compound & space group & theory & result \\
\hline
LiCaB10 & Cmmm & DFT-r2SCAN & ρ_calc 2.29 g/cm³; crystal binding energy relative to isolated atoms 5.73 eV per atom; density of states at the Fermi energy 0.078 per eV per atom \\
AlTa2CS2 & P6_3/mmc, no. 194 & r2SCAN+rVV10 & ρ_calc 8.85 g/cm³; ΔE vs. competing phases 268 meV atom⁻¹; crystal binding energy relative to isolated atoms 6.47 eV per atom; density of states at the Fermi energy 0.30 per eV per atom \\
NbRu & P4/mmm & DFT-r2SCAN & ρ_calc 10.19 g/cm³; crystal binding energy relative to isolated atoms 6.58 eV per atom; density of states at the Fermi energy 1.14 per eV per atom \\
spinel MgSc2Se4 & - & DFT-r2SCAN & ρ_calc 4.10 g/cm³; ΔE vs. competing phases -6 meV atom⁻¹; crystal binding energy relative to isolated atoms 4.67 eV per atom \\
Gd3Bi3Cd2TeO13 & C2/m, no. 12 & DFT-r2SCAN & ρ_calc 7.09 g/cm³; ΔE vs. competing phases 62 meV atom⁻¹; crystal binding energy relative to isolated atoms 4.82 eV per atom \\
Cs2InO2 & Ibam, no. 72 & r2SCAN+rVV10 & ρ_calc 5.41 g/cm³; ΔE vs. competing phases 281 meV atom⁻¹; crystal binding energy relative to isolated atoms 3.21 eV per atom; density of states at the Fermi energy 0.16 per eV per atom \\
Nb2Mo3Te10 & C2/m & r2SCAN+D4 & ρ_calc 7.37 g/cm³; ΔE vs. competing phases 31 meV atom⁻¹; density of states at the Fermi energy 0.31 per eV per atom \\
LiIr2Sn2Ge2 & R-3m, no. 166 & DFT-r2SCAN & ρ_calc 10.52 g/cm³; ΔE vs. competing phases 110 meV atom⁻¹; crystal binding energy relative to isolated atoms 4.54 eV per atom; density of states at the Fermi energy 0.22 per eV per atom \\
Mn2Co8Pt10B & R-3m, no. 166 & DFT-r2SCAN & ρ_calc 14.77 g/cm³; ΔE vs. competing phases 130 meV atom⁻¹; crystal binding energy relative to isolated atoms 5.28 eV per atom; density of states at the Fermi energy 0.51 per eV per atom \\
HgCdZn2Te4 & I-4, no. 82 & r2SCAN+rVV10 & ρ_calc 6.34 g/cm³; ΔE vs. competing phases 4 meV atom⁻¹; crystal binding energy relative to isolated atoms 2.35 eV per atom \\
Na2ScHf2As3S2 & I4/mmm & r2SCAN+rVV10 & ρ_calc 5.96 g/cm³; ΔE vs. competing phases 54 meV atom⁻¹; crystal binding energy relative to isolated atoms 4.88 eV per atom; density of states at the Fermi energy 0.08 per eV per atom \\
Ni3CoTe8 & P-3m1, no. 164 & DFT-r2SCAN & ρ_calc 7.37 g/cm³; ΔE vs. competing phases -3 meV atom⁻¹; crystal binding energy relative to isolated atoms 3.29 eV per atom; density of states at the Fermi energy 0.44 per eV per atom \\